Computed values

PBE predicts that huntite-type B$_{4}$Fe$_{3}$LaO$_{12}$ has a heat of formation of -2.09 eV/atom.

r2SCAN gives GaO$_{8}$TaTi$_{2}$ [Pmmm, no. 47] a heat of formation of -2.95 eV/atom.

r2SCAN+rVV10 gives AgLuS$_{2}$ [I4$_{1}$md, no. 109] a heat of formation of -1.50 eV/atom.

r2SCAN gives Au$_{3}$CaGe [P4/nmm, no. 129] a heat of formation of -0.49 eV/atom.